Simulation summary

At the PET-MAD-S 1.6 (machine-learned potential) level, Ta6FeAlGa (P-6) (-0.5% uniaxial strain along [0001]) shows an E(ε) − E(0) of 0.305 meV per atom and a uniaxial stress (tension positive) of -0.902 GPa.